Calculated properties

At the rev-vdW-DF2 level, a substitutional Ag atom in the top layer of Mo(111) shows a height of Ag relative to the top atomic plane of the clean surface of 0.37 Å, a displacement Δr of Ag from its nominal lattice site of 0.37 Å, a distance between Ag and the closest Mo atom of 2.76 Å, a Bader charge on Ag of -0.35 e and a largest host-lattice atomic displacement u_max of 0.08 Å.